With r²SCAN+rVV10, we obtain for C$_{14}$H$_{18}$Cl$_{2}$N$_{2}$Pd in P$\bar{1}$ a density of states effective mass for electrons of 12 m_e, an effective density of states in the conduction band at 300 K of 1e+21 cm⁻³, an E$_{CB2}$ − E$_{CB1}$ of 0.12 eV, a hole effective mass m$_{p}$* of 43 m_e, a DOS effective mass m*$_{DOS}$ (holes) of 17 m_e and an effective density of states at the valence band edge at 300 K of 1.7e+21 cm⁻³. With r²SCAN, we obtain for lithium silver ruthenium chloride (LiAgRuCl$_{6}$) in P$\bar{3}$1c a density of states effective mass for electrons of 8.2 m_e, an effective density of states in the conduction band at 300 K of 5.9e+20 cm⁻³, an energy difference from the first conduction band to the next with the same spin of 0.02 eV, a hole effective mass m$_{p}$* of 3.3 m_e, a DOS effective mass m*$_{DOS}$ (holes) of 3.3 m_e and an effective density of states at the valence band edge at 300 K of 1.5e+20 cm⁻³. With r²SCAN+rVV10, we obtain for francium silver sulfide (FrAgS) in Cmcm a density of states effective mass for electrons of 0.66 m_e, an effective density of states in the conduction band at 300 K of 1.3e+19 cm⁻³, an E$_{CB2}$ − E$_{CB1}$ of 0.14 eV, a hole effective mass m$_{p}$* of 1.2 m_e, a DOS effective mass m*$_{DOS}$ (holes) of 1.5 m_e and an effective density of states at the valence band edge at 300 K of 4.8e+19 cm⁻³. With r²SCAN+U, we obtain for RaNi2(AsO4)2 in R-3 a density of states effective mass for electrons of 0.40 m_e, an effective density of states in the conduction band at 300 K of 6.5e+18 cm⁻³, an energy difference from the first conduction band to the next with the same spin of 0.56 eV, a hole effective mass m$_{p}$* of 7.0 m_e, a DOS effective mass m*$_{DOS}$ (holes) of 6.3 m_e and an effective density of states at the valence band edge at 300 K of 3.9e+20 cm⁻³. With r²SCAN, we obtain for KAlB14 in Imma a density of states effective mass for electrons of 0.82 m_e, an effective density of states in the conduction band at 300 K of 1.9e+19 cm⁻³, an E$_{CB2}$ − E$_{CB1}$ of 0.30 eV, a hole effective mass m$_{p}$* of 1.0 m_e, a DOS effective mass m*$_{DOS}$ (holes) of 1.3 m_e and an effective density of states at the valence band edge at 300 K of 3.7e+19 cm⁻³. With r²SCAN, we obtain for Sr$_{2}$Ag$_{2}$TeSF$_{2}$ in P4mm a density of states effective mass for electrons of 0.34 m_e, an effective density of states in the conduction band at 300 K of 5e+18 cm⁻³, an E$_{CB2}$ − E$_{CB1}$ of 1.91 eV, a hole effective mass m$_{p}$* of 0.76 m_e, a DOS effective mass m*$_{DOS}$ (holes) of 6.0 m_e and an effective density of states at the valence band edge at 300 K of 3.7e+20 cm⁻³. Calculations on K4TlCl5 in Immm with r²SCAN+rVV10 yield a density of states effective mass for electrons of 3.2 m_e, an effective density of states in the conduction band at 300 K of 1.5e+20 cm⁻³, an E$_{CB2}$ − E$_{CB1}$ of 0.13 eV, a hole effective mass m$_{p}$* of 1.0 m_e, a DOS effective mass m*$_{DOS}$ (holes) of 5.5 m_e and an effective density of states at the valence band edge at 300 K of 3.2e+20 cm⁻³. With r²SCAN+rVV10, we obtain for Sb2SeS2 in C2/m a density of states effective mass for electrons of 0.77 m_e, an effective density of states in the conduction band at 300 K of 1.7e+19 cm⁻³, an E$_{CB2}$ − E$_{CB1}$ of 0.12 eV, a hole effective mass m$_{p}$* of 0.65 m_e, a DOS effective mass m*$_{DOS}$ (holes) of 1.2 m_e and an effective density of states at the valence band edge at 300 K of 3.3e+19 cm⁻³. With r²SCAN, we obtain for gadolinium gallium oxide (Gd$_{3}$GaO$_{6}$) in Cmc2$_{1}$ a density of states effective mass for electrons of 0.56 m_e, an effective density of states in the conduction band at 300 K of 1e+19 cm⁻³, an energy difference from the first conduction band to the next with the same spin of 0.52 eV, a hole effective mass m$_{p}$* of 2.6 m_e, a DOS effective mass m*$_{DOS}$ (holes) of 4.2 m_e and an effective density of states at the valence band edge at 300 K of 2.1e+20 cm⁻³. With r²SCAN, we obtain for NbO(AsO$_{4}$) in Pna2$_{1}$ a density of states effective mass for electrons of 5.4 m_e, an effective density of states in the conduction band at 300 K of 3.2e+20 cm⁻³, an E$_{CB2}$ − E$_{CB1}$ of 0.00 eV, a hole effective mass m$_{p}$* of 8.2 m_e, a DOS effective mass m*$_{DOS}$ (holes) of 9.8 m_e and an effective density of states at the valence band edge at 300 K of 7.7e+20 cm⁻³. Calculations on Ba2HfSe4 in I4/mmm with r²SCAN+rVV10 yield a density of states effective mass for electrons of 0.82 m_e, an effective density of states in the conduction band at 300 K of 1.9e+19 cm⁻³, an E$_{CB2}$ − E$_{CB1}$ of 0.87 eV, a hole effective mass m$_{p}$* of 0.82 m_e, a DOS effective mass m*$_{DOS}$ (holes) of 1.9 m_e and an effective density of states at the valence band edge at 300 K of 6.6e+19 cm⁻³. Calculations on C$_{3}$H$_{16}$As$_{2}$N$_{2}$O$_{8}$ in C2/c with r²SCAN+rVV10 yield a density of states effective mass for electrons of 0.83 m_e, an effective density of states in the conduction band at 300 K of 1.9e+19 cm⁻³, an E$_{CB2}$ − E$_{CB1}$ of 0.47 eV, a hole effective mass m$_{p}$* of 41 m_e, a DOS effective mass m*$_{DOS}$ (holes) of 27 m_e and an effective density of states at the valence band edge at 300 K of 3.5e+21 cm⁻³. Calculations on ordered Rb$_{1.5}$Li$_{0.5}$ThS$_{3}$ in C2/m with r²SCAN+rVV10 yield a density of states effective mass for electrons of 1.8 m_e, an effective density of states in the conduction band at 300 K of 6.2e+19 cm⁻³, an E$_{CB2}$ − E$_{CB1}$ of 0.19 eV, a hole effective mass m$_{p}$* of 3.0 m_e, a DOS effective mass m*$_{DOS}$ (holes) of 10 m_e and an effective density of states at the valence band edge at 300 K of 8.5e+20 cm⁻³. Calculations on zirconium oxide (ZrO$_{2}$) in C2/m with r²SCAN yield a density of states effective mass for electrons of 4.0 m_e, an effective density of states in the conduction band at 300 K of 2e+20 cm⁻³, an E$_{CB2}$ − E$_{CB1}$ of 0.24 eV, a hole effective mass m$_{p}$* of 6.2 m_e, a DOS effective mass m*$_{DOS}$ (holes) of 10 m_e and an effective density of states at the valence band edge at 300 K of 8.1e+20 cm⁻³. With r²SCAN+rVV10, we obtain for cesium indium chloride (CsIn$_{2}$Cl$_{3}$) in Pmc2$_{1}$ a density of states effective mass for electrons of 0.91 m_e, an effective density of states in the conduction band at 300 K of 2.2e+19 cm⁻³, an E$_{CB2}$ − E$_{CB1}$ of 0.63 eV, a hole effective mass m$_{p}$* of 2.3 m_e, a DOS effective mass m*$_{DOS}$ (holes) of 3.2 m_e and an effective density of states at the valence band edge at 300 K of 1.4e+20 cm⁻³. Calculations on barium iron oxide (Ba$_{2}$Fe$_{7}$O$_{18}$) in P$\bar{1}$ with r²SCAN+U yield a density of states effective mass for electrons of 2.7 m_e, an effective density of states in the conduction band at 300 K of 1.1e+20 cm⁻³, an energy difference from the first conduction band to the next with the same spin of 0.05 eV, a hole effective mass m$_{p}$* of 1.4 m_e, a DOS effective mass m*$_{DOS}$ (holes) of 2.1 m_e and an effective density of states at the valence band edge at 300 K of 7.4e+19 cm⁻³. With r²SCAN, we obtain for lithium silver zinc fluoride (Li$_{2}$Ag$_{2}$ZnF$_{6}$) in C2/m a density of states effective mass for electrons of 0.62 m_e, an effective density of states in the conduction band at 300 K of 1.2e+19 cm⁻³, a hole effective mass m$_{p}$* of 3.8 m_e, a DOS effective mass m*$_{DOS}$ (holes) of 12 m_e, an effective density of states at the valence band edge at 300 K of 9.9e+20 cm⁻³ and an energy separation between the two highest valence bands of 0.05 eV. Calculations on intermetallic Cs$_{3}$In$_{5}$Ga$_{4}$ in I$\bar{4}$m2 with r²SCAN yield a density of states effective mass for electrons of 0.32 m_e, an effective density of states in the conduction band at 300 K of 4.5e+18 cm⁻³, an E$_{CB2}$ − E$_{CB1}$ of 0.52 eV, a hole effective mass m$_{p}$* of 0.31 m_e, a DOS effective mass m*$_{DOS}$ (holes) of 1.2 m_e and an effective density of states at the valence band edge at 300 K of 3.2e+19 cm⁻³. With r²SCAN, we obtain for Ba$_{3}$In$_{2}$O$_{4}$S$_{2}$ in I4/mmm a density of states effective mass for electrons of 0.25 m_e, an effective density of states in the conduction band at 300 K of 3.1e+18 cm⁻³, an E$_{CB2}$ − E$_{CB1}$ of 1.48 eV, a hole effective mass m$_{p}$* of 0.98 m_e, a DOS effective mass m*$_{DOS}$ (holes) of 3.9 m_e and an effective density of states at the valence band edge at 300 K of 2e+20 cm⁻³. Calculations on NaY(SeO3)2 in Pna21 with r²SCAN yield a density of states effective mass for electrons of 5.1 m_e, an effective density of states in the conduction band at 300 K of 2.9e+20 cm⁻³, an E$_{CB2}$ − E$_{CB1}$ of 0.00 eV, a hole effective mass m$_{p}$* of 4.1 m_e, a DOS effective mass m*$_{DOS}$ (holes) of 5.4 m_e and an effective density of states at the valence band edge at 300 K of 3.2e+20 cm⁻³. With r²SCAN+rVV10, we obtain for potassium silver neptunium bromide (KAgNpBr$_{6}$) in P$\bar{3}$1c a density of states effective mass for electrons of 6.0 m_e, an effective density of states in the conduction band at 300 K of 3.6e+20 cm⁻³, an energy difference from the first conduction band to the next with the same spin of 0.00 eV, an energy of the opposite-spin conduction band minimum above the CBM of 0.65 eV, a hole effective mass m$_{p}$* of 8.0 m_e and a DOS effective mass m*$_{DOS}$ (holes) of 6.8 m_e. Calculations on C$_{10}$H$_{7}$F$_{3}$N$_{2}$O$_{2}$S in P$\bar{1}$ with r²SCAN+rVV10 yield a density of states effective mass for electrons of 12 m_e, an effective density of states in the conduction band at 300 K of 1e+21 cm⁻³, an E$_{CB2}$ − E$_{CB1}$ of 0.17 eV, a hole effective mass m$_{p}$* of 11 m_e, a DOS effective mass m*$_{DOS}$ (holes) of 7.7 m_e and an effective density of states at the valence band edge at 300 K of 5.4e+20 cm⁻³. Calculations on Rb$_{7}$EuFe$_{6}$O$_{2}$(PO$_{4}$)$_{8}$ in P$\bar{1}$ with r²SCAN+U yield a density of states effective mass for electrons of 11 m_e, an effective density of states in the conduction band at 300 K of 9.2e+20 cm⁻³, an energy difference from the first conduction band to the next with the same spin of 2.34 eV, an energy of the opposite-spin conduction band minimum above the CBM of 2.08 eV, a DOS effective mass m*$_{DOS}$ (holes) of 10 m_e and an effective density of states at the valence band edge at 300 K of 7.9e+20 cm⁻³. Calculations on Al2O3 in C2/m with r²SCAN yield a density of states effective mass for electrons of 0.43 m_e, an effective density of states in the conduction band at 300 K of 7.1e+18 cm⁻³, an E$_{CB2}$ − E$_{CB1}$ of 2.71 eV, a hole effective mass m$_{p}$* of 2.2 m_e, a DOS effective mass m*$_{DOS}$ (holes) of 4.0 m_e and an effective density of states at the valence band edge at 300 K of 2e+20 cm⁻³. With r²SCAN+U, we obtain for lithium zinc iron fluoride (LiZnFeF$_{6}$) in P321 a density of states effective mass for electrons of 34 m_e, an effective density of states in the conduction band at 300 K of 5e+21 cm⁻³, an energy difference from the first conduction band to the next with the same spin of 0.00 eV, a hole effective mass m$_{p}$* of 10 m_e, a DOS effective mass m*$_{DOS}$ (holes) of 13 m_e and an effective density of states at the valence band edge at 300 K of 1.1e+21 cm⁻³. With r²SCAN+U, we obtain for WO2F in Pc a density of states effective mass for electrons of 2.8 m_e, an effective density of states in the conduction band at 300 K of 1.2e+20 cm⁻³, an energy difference from the first conduction band to the next with the same spin of 0.00 eV, a hole effective mass m$_{p}$* of 1.8 m_e, a DOS effective mass m*$_{DOS}$ (holes) of 5.5 m_e and an effective density of states at the valence band edge at 300 K of 3.3e+20 cm⁻³. Calculations on C$_{38}$H$_{22}$Br$_{2}$N$_{2}$O$_{6}$Zn in P$\bar{1}$ with r²SCAN+rVV10 yield a density of states effective mass for electrons of 5.9 m_e, an effective density of states in the conduction band at 300 K of 3.6e+20 cm⁻³, an E$_{CB2}$ − E$_{CB1}$ of 0.00 eV, a hole effective mass m$_{p}$* of 24 m_e, a DOS effective mass m*$_{DOS}$ (holes) of 11 m_e and an effective density of states at the valence band edge at 300 K of 9.6e+20 cm⁻³. Calculations on GdYCF2 in P3m1 with r²SCAN yield a density of states effective mass for electrons of 1.3 m_e, an effective density of states in the conduction band at 300 K of 3.7e+19 cm⁻³, an energy difference from the first conduction band to the next with the same spin of 0.01 eV, a hole effective mass m$_{p}$* of 3.1 m_e, a DOS effective mass m*$_{DOS}$ (holes) of 10 m_e and an effective density of states at the valence band edge at 300 K of 8.1e+20 cm⁻³. With r²SCAN, we obtain for Pb2MgTeO8 in Cmmm a density of states effective mass for electrons of 0.20 m_e, an effective density of states in the conduction band at 300 K of 2.2e+18 cm⁻³, an E$_{CB2}$ − E$_{CB1}$ of 3.50 eV, a hole effective mass m$_{p}$* of 2.0 m_e, a DOS effective mass m*$_{DOS}$ (holes) of 1.8 m_e and an effective density of states at the valence band edge at 300 K of 6.3e+19 cm⁻³. Calculations on ordered GdAgSe$_{0.5}$S$_{1.5}$ in Cm with r²SCAN yield a density of states effective mass for electrons of 0.44 m_e, an effective density of states in the conduction band at 300 K of 7.4e+18 cm⁻³, an energy difference from the first conduction band to the next with the same spin of 0.27 eV, a hole effective mass m$_{p}$* of 0.69 m_e, a DOS effective mass m*$_{DOS}$ (holes) of 0.67 m_e and an effective density of states at the valence band edge at 300 K of 1.4e+19 cm⁻³. Calculations on CsIn3O5 in Pnma with r²SCAN yield a density of states effective mass for electrons of 0.28 m_e, an effective density of states in the conduction band at 300 K of 3.8e+18 cm⁻³, an E$_{CB2}$ − E$_{CB1}$ of 0.80 eV, a hole effective mass m$_{p}$* of 9.0 m_e, a DOS effective mass m*$_{DOS}$ (holes) of 9.1 m_e and an effective density of states at the valence band edge at 300 K of 6.8e+20 cm⁻³. Calculations on TlFe(CO3)2 in R-3 with r²SCAN+U yield a density of states effective mass for electrons of 15 m_e, an effective density of states in the conduction band at 300 K of 1.4e+21 cm⁻³, an energy difference from the first conduction band to the next with the same spin of 0.02 eV, a hole effective mass m$_{p}$* of 4.2 m_e, a DOS effective mass m*$_{DOS}$ (holes) of 7.4 m_e and an effective density of states at the valence band edge at 300 K of 5.1e+20 cm⁻³.